Simulation summary

Formula & Symmetry & Functional & Theoretical smallest direct gap [eV] \\
\hline
Nb1 O5 V1 & P2_1/m & HISS & 4.552 \\